Calculated properties

| crystal | system | method | remark | result |
|---|---|---|---|---|
| amorphous InGaZnO4 | O atom (of a hydroxyl; neighbours Zn at 2.04 Å (which has 3 O), Ga at 2.06 Å (5 O), Ga at 2.20 Å (5 O); H at 0.977 Å; 0.98 Å from the defect) at interstitial H (charge -1; as a hydroxyl; nearest metals Ga at 2.2 Å, Zn at 2.4 Å, Ga at 2.4 Å, In at 2.9 Å and Ga at 3.0 Å) | HSE06 ΔSCF on r²SCAN geometries | a learned potential made the glass; metals trap two of the electrons, and in HSE06 such forms are almost never as stable as charge +1; includes a lasting rearrangement of the glass; without the cell's charged background, about 0.2 eV higher per unit of positive charge | XPS chemical shift ΔE<sub>b</sub> of the O 1s level relative to its mean in the defect-free film 0.85 eV |
| amorphous SiO2 with 4.1 F per nm² | O atom (in C3H6O; bonded to C, and to Si of the surface) of reacted acetone (inserted into a surface Si-O bond), coverage 0.69 per nm² | PBEsol ΔSCF on r²SCAN+rVV10 geometries | not checked against measurements; one small patch, and a learned potential made the glass; the surface is metastable, as it has a lower form; other products may be lower | core-level O 1s binding-energy shift (relative to O bonded to C in gaseous acetone) 0.39 eV |